First-principles data

r²SCAN+rVV10 gives Sn3Ba2S8 [#12] (calculated at 600 K) a lattice thermal conductivity of 1.2 W/(m K), an isotopically pure lattice thermal conductivity of 1.2 W/(m K), a lattice thermal conductivity in 100 nm grains of 0.98 W/(m K), a lattice thermal diffusivity of 0.82 mm²/s, an isochoric heat capacity of 1.48 MJ/(m³ K) and a heat capacity weighted anharmonic linewidth percent of frequency of 6.6.

HSE predicts that AuI [P42/ncm] has an electronic permittivity of 6.07, a refractive index of 2.46, a birefringence of 0.115, a reflectance below the gap of 0.179 and an electronic polarisability of 9.57 Å³ per formula unit.

HSE06+SOC predicts that holes in α-distrontium diphosphate has a Seebeck coefficient at 300 K (doping 1e+18 per cm³) of 660 μV/K, a Seebeck coefficient at 300 K (doping 1e+19 per cm³) of 461 μV/K, a Seebeck coefficient at 300 K (doping 1e+20 per cm³) of 263 μV/K and a Seebeck coefficient at 300 K (doping 1e+21 per cm³) of 76 μV/K.

r²SCAN+SOC predicts that holes in Na3Ir(NO2)6 (sodium hexanitritoiridate(III)) [#166] has a Seebeck coefficient at 600 K (doping 1e+18 per cm³) of 781 μV/K, a Seebeck coefficient at 600 K (doping 1e+19 per cm³) of 582 μV/K, a Seebeck coefficient at 600 K (doping 1e+20 per cm³) of 384 μV/K and a Seebeck coefficient at 600 K (doping 1e+21 per cm³) of 185 μV/K.

r²SCAN predicts that YGe3 [#63] (calculated at 300 K) (remark: metallic, and in good metals electrons carry most of the heat; the lattice part leaves out scattering by electrons, so may be too high) has a lattice thermal conductivity of 2.0 W/(m K), an isotopically pure lattice thermal conductivity of 2.0 W/(m K), a lattice thermal conductivity in 100 nm grains of 1.6 W/(m K), a lattice thermal diffusivity of 1.0 mm²/s, an isochoric heat capacity of 1.92 MJ/(m³ K) and a heat capacity weighted anharmonic linewidth percent of frequency of 3.6.

r²SCAN predicts that GaZn2SbO6 [#146] (calculated at 600 K) has a cubic forces at classical thermal displacements percent of harmonic of 21, a four phonon percent of heat carrying phonons scattering of 18 and a tunnelling percent of conductivity of 21.

HSE06+SOC gives electrons in Na14Cd2O9 [P-3] a highest power factor over relaxation time (300 K) of 2.5 ×10¹⁰ W/(m K² s), a highest power factor over relaxation time (600 K) of 7.0 ×10¹⁰ W/(m K² s) and a highest power factor over relaxation time (900 K) of 13 ×10¹⁰ W/(m K² s).

r²SCAN+rVV10 gives Rb2CoSe2 [Ibam] a volume of 31 Å³ per atom.